Calculated properties

MnCr2IrO8 (Cmmm); r²SCAN+U; log-log slope of magnetic moment versus volume: 1.08; B: 234 GPa